Calculated properties

Formula	Case	Functional	Remark	Result
bare Cu2O(111)	C atom (bonded to H, N and C; one of 2 alike) of intact adsorbed pyridine, coverage 0.81 per nm²	r2SCAN ΔSCF on r2SCAN+rVV10 geometries	its lab check passed, but had no case like this; another termination may be more stable; the surface is metastable, as it has a lower form; includes a rearrangement of the slab; less sure, as electrons probably drifted into a level that the hole pulls down	core-level C 1s binding energy (from the vacuum level of the adsorbate-free surface, calibrated to one measured line) 291.25 eV
fluorinated monoclinic HfO₂(1̄11) surface (18.3 F/nm²)	C atom (bonded to 3 H and C) of intact adsorbed EtCOOH, adsorption density 0.76 nm⁻²	PBEsol ΔSCF on r2SCAN+rVV10 geometries	its lab check passed, but had no case like this; the surface is metastable, as it has a lower form; a bond of the surface opens	core-level C 1s binding energy (from the vacuum level of the adsorbate-free surface, calibrated to one measured line) 290.93 eV
α-cristobalite SiO2(101) with 2.4 OSiMe3 and 2.4 OH per nm²	C atom (in a molecule with no bond to the surface; bonded to 2 O and C) of intact adsorbed EtCOOH, coverage 0.61 per nm²	HSE06 ΔSCF on r2SCAN+rVV10 geometries	its lab check passed, but had no case like this; one of several forms of this termination; at best metastable, as a reacted form is lower; less sure, as electrons probably drifted into a level that the hole pulls down	core-level C 1s binding energy (from the vacuum level of the adsorbate-free surface, calibrated to one measured line) 294.21 eV
hydroxylated (111)-oriented slab of bixbyite In₂O₃ with 3.4 bridged OH groups per nm²	C atom (in C2H6In; bonded to 3 H and In; C-In 2.17 Å) of the adsorbed product of the step O-H* + InMe3 → O-InMe2* + CH4, adsorption density 0.56 nm⁻²	HSE06 ΔSCF on r2SCAN+rVV10 geometries	its lab check passed, but had no case like this; the product may have lower forms	core-level C 1s binding energy (from the vacuum level of the adsorbate-free surface, calibrated to one measured line) 288.39 eV
adsorbate-free Pt (111) facet	C atom (in CH2O; bonded to 2 H and O, and to Pt of the surface) of the adsorbed product of the step OMe* → H2C=O* + H* (earlier: OMe is adsorbed alone), adsorption density 0.94 nm⁻²	RPBE ΔSCF on r2SCAN+rVV10 geometries	the program warned about the relaxation's electronic state; the product may have lower forms	core-level C 1s binding energy (from the Fermi level, calibrated to one measured line) 284.59 eV
hydroxylated hexagonal La₂O₃(0001) surface at a coverage of 10.0 OH nm⁻²	C atom (in C7H12HfNO; bonded to H, 2 C and Hf; one of 5 alike) of the adsorbed product of the step O-Hf(C5H5)(NMe2)2* + H2O → O-Hf(C5H5)(NMe2)(OH)* + HNMe2 (earlier: HfCp(NMe2)3 binds at O-H and loses NMe2 as HNMe2), adsorption density 0.83 nm⁻²	HSE06 ΔSCF on r2SCAN+rVV10 geometries	its lab check passed, but had no case like this; one of several forms of this termination; the surface is metastable, as it has a lower form; the product may have lower forms; a little less sure, as it converged slowly	core-level C 1s binding energy (from the vacuum level of the adsorbate-free surface, calibrated to one measured line) 288.47 eV
(1̄11) face of monoclinic-phase ZrO₂ hydroxylated to 2.3 terminal and 2.3 bridging OH nm⁻² with 2.3 coadsorbed H₂O nm⁻²	C atom (in C9H24HfN3; bonded to 2 H, N and C; one of 3 alike) of the adsorbed product of the step O-H* + Hf(NEtMe)4 → O-Hf(NEtMe)3* + HNEtMe, adsorption density 0.75 nm⁻²	HSE06 ΔSCF on r2SCAN+rVV10 geometries	its lab check passed, but had no case like this; the product may have lower forms	core-level C 1s binding energy (from the vacuum level of the adsorbate-free surface, calibrated to one measured line) 290.04 eV
adsorbate-free Rh (111) facet	C atom (in C4CrO4; bonded to O and Cr, and to Rh of the surface; C-O 1.17 Å, C-Cr 2.02 Å, C-surface Rh 2.03 Å) of reacted Cr(CO)6 (split into C4CrO4 (on Rh) and 2 × CO (on Rh)), adsorption density 1.01 nm⁻²	r2SCAN ΔSCF on r2SCAN+rVV10 geometries	its lab check passed, but had no case like this; other products may be lower	core-level C 1s binding energy (from the Fermi level, calibrated to one measured line) 285.05 eV
bare β-Si3N4(0001)	C atom (in CHF; bonded to H and F, and to N of the surface) of reacted CHF3 (split into CHF (on N) and 2 × F (on Si)), coverage 0.67 per nm²	r2SCAN ΔSCF on r2SCAN+rVV10 geometries	its lab check passed, but had no case like this; the surface is metastable, as it has a lower form; other products may be lower; less sure, as electrons probably drifted into a level that the hole pulls down	core-level C 1s binding energy (from the vacuum level of the adsorbate-free surface, calibrated to one measured line) 294.05 eV
hydroxylated α-Al2O3(1-102), with 4.1 terminal OH and 4.1 bridging OH per nm²	C atom (in C3H9Si; bonded to 3 H and Si; one of 3 alike) of reacted SiMe3Cl (split into C3H9Si (on O) and Cl (on Al)), coverage 0.82 per nm²	r2SCAN ΔSCF on r2SCAN+rVV10 geometries	its lab check passed, but had no case like this; other products may be lower	core-level C 1s binding energy (from the vacuum level of the adsorbate-free surface, calibrated to one measured line) 289.47 eV
adsorbate-free Ru (0001) facet	C atom (bonded to 2 H, N and C; one of 2 alike) of intact adsorbed HNEt2, adsorption density 0.99 nm⁻²	r2SCAN ΔSCF on r2SCAN+rVV10 geometries	its lab check passed, but had no case like this	core-level C 1s binding energy (from the Fermi level, calibrated to one measured line) 285.60 eV
bare W(110)	C atom (bonded to H and 2 C, and to 2 W of the surface; C-C 1.45 to 1.47 Å, C-surface W 2.37 to 2.52 Å) of intact adsorbed benzotriazole, coverage 0.88 per nm²	r2SCAN ΔSCF on r2SCAN+rVV10 geometries	its lab check passed, but had no case like this	core-level C 1s binding energy (from the Fermi level, calibrated to one measured line) 284.92 eV
bare In0.5Ga0.5As(110)	C atom (bonded to H, O and 2 C) of intact adsorbed iPrOH, coverage 0.69 per nm²	PBEsol ΔSCF on r2SCAN+rVV10 geometries	its lab check passed, but had no case like this; the alloy is an ordered stand-in	core-level C 1s binding energy (from the vacuum level of the adsorbate-free surface, calibrated to one measured line) 291.80 eV
adsorbate-free Co (0001) facet	C atom (in C4O4W; bonded to O and W; one of 3 alike) of the adsorbed product of the step W(CO)5* → W(CO)4* + CO* (earlier: W(CO)6 dissociates at its bond to CO), adsorption density 1.19 nm⁻²	RPBE ΔSCF on r2SCAN+rVV10 geometries	its lab check passed, but had no case like this; the product may have lower forms	core-level C 1s binding energy (from the Fermi level, calibrated to one measured line) 285.36 eV
(2×2) phase of fcc-site O on Ir(111) at 1/4 ML coverage	C atom (in C7H9Ru; bonded to 3 C and Ru) of the adsorbed product of the step Ru(EtCp)2 → Ru(EtCp)* + EtCp*, adsorption density 0.98 nm⁻²	RPBE ΔSCF on r2SCAN+rVV10 geometries	its lab check passed, but had no case like this; the product may have lower forms	core-level C 1s binding energy (from the Fermi level, calibrated to one measured line) 284.67 eV
adsorbate-free Mo (110) facet	C atom (bonded to 3 H and C; one of 3 alike) of intact adsorbed tBuNH2, adsorption density 0.89 nm⁻²	r2SCAN ΔSCF on r2SCAN+rVV10 geometries	its lab check passed, but had no case like this	core-level C 1s binding energy (from the Fermi level, calibrated to one measured line) 284.95 eV
OH-terminated β-Ga₂O₃(010) with 5.8 terminal and 5.8 bridging hydroxyls per nm²	C atom (in C6H18N3Zr; bonded to 3 H and N; one of 6 alike) of the adsorbed product of the step O-H* + Zr(NMe2)4 → O-Zr(NMe2)3* + HNMe2, adsorption density 0.73 nm⁻²	PBEsol ΔSCF on r2SCAN+rVV10 geometries	its lab check passed, but had no case like this; the product may have lower forms	core-level C 1s binding energy (from the vacuum level of the adsorbate-free surface, calibrated to one measured line) 290.11 eV
(2×1)-reconstructed Si(100) surface with each dimer atom capped by one Cl	C atom (in C4H11N; bonded to 3 C and N) of reacted tBuNH2 (bonded to the surface, from which Cl came loose), adsorption density 0.85 nm⁻²	PBEsol ΔSCF on r2SCAN+rVV10 geometries	other products may be lower	core-level C 1s binding energy (from the vacuum level of the adsorbate-free surface, calibrated to one measured line) 292.06 eV
dimerized (100) surface of Si₀.₅Ge₀.₅ with (2×1) periodicity and one chlorine atom adsorbed on each dimer atom	C atom (bonded to 3 H and N; C-N 1.49 Å; one of 2 alike) of intact adsorbed Hf(NMe2)4, adsorption density 0.82 nm⁻²	r2SCAN ΔSCF on r2SCAN+rVV10 geometries	its lab check passed, but had no case like this; one random arrangement of the alloy; at best metastable, as a reacted form is lower	core-level C 1s binding energy (from the vacuum level of the adsorbate-free surface, calibrated to one measured line) 291.08 eV
hydroxylated rutile SnO2(110), with 4.7 terminal OH and 4.7 bridging OH per nm²	C atom (in C2H5Ga; bonded to 3 H and C) of the adsorbed product of the step O-H* + O-GaEt2* → (O)2GaEt* + C2H6 (earlier: GaEt3 binds at O-H and loses Et as C2H6), coverage 0.78 per nm²	HSE06 ΔSCF on r2SCAN+rVV10 geometries	its lab check passed, but had no case like this; the product may have lower forms	core-level C 1s binding energy (from the vacuum level of the adsorbate-free surface, calibrated to one measured line) 289.59 eV
adsorbate-free Cu (111) facet	C atom (bonded to O and 3 C) of intact adsorbed tBuOH, adsorption density 1.14 nm⁻²	r2SCAN ΔSCF on r2SCAN+rVV10 geometries	its lab check passed, but had no case like this; the hole is probably overscreened in this small cell	core-level C 1s binding energy (from the Fermi level, calibrated to one measured line) 286.93 eV
hydroxylated wz-ZnO(0001) (5.6 μ-OH nm⁻²)	C atom (in C7H19N2Sn; bonded to H, 2 C and Sn) of the adsorbed product of the step O-H* + Sn(iPr)(NMe2)3 → O-Sn(iPr)(NMe2)2* + HNMe2, adsorption density 0.92 nm⁻²	HSE06 ΔSCF on r2SCAN+rVV10 geometries	its lab check passed, but had no case like this; the slab has an unscreened polarization field; the slab's own field lowers the top's lines by roughly 0.2 eV against the substrate's; the product may have lower forms	core-level C 1s binding energy (from the vacuum level of the adsorbate-free surface, calibrated to one measured line) 288.25 eV
AlN(101̄0) (clean surface)	C atom (bonded to 3 H and N; one of 8 alike) of intact adsorbed Hf(NMe2)4, adsorption density 0.59 nm⁻²	PBEsol ΔSCF on r2SCAN+rVV10 geometries	its lab check passed, but had no case like this; partly dissociated, with a bond stretched by over 18%	core-level C 1s binding energy (from the vacuum level of the adsorbate-free surface, calibrated to one measured line) 291.03 eV
bare Ni(111)	C atom (in C6H18N3Ti; bonded to 3 H and N; one of 6 alike) of the adsorbed product of the step Ti(NMe2)4 → Ti(NMe2)3* + NMe2*, coverage 1.20 per nm²	RPBE ΔSCF on r2SCAN+rVV10 geometries	its lab check passed, but had no case like this; the product may have lower forms; the hole is probably overscreened in this small cell; a charge-transfer final state, so the main line may lie higher	core-level C 1s binding energy (from the Fermi level, calibrated to one measured line) 285.99 eV
bare Ge(100), with buckled dimers (p(2×2))	C atom (in C2H6N; bonded to 3 H and N; one of 2 alike) of the adsorbed product of the step Ti(NMe2)4 → Ti(NMe2)3* + NMe2*, coverage 0.78 per nm²	PBEsol ΔSCF on r2SCAN+rVV10 geometries	its lab check passed, but had no case like this; the product may have lower forms	core-level C 1s binding energy (from the vacuum level of the adsorbate-free surface, calibrated to one measured line) 289.90 eV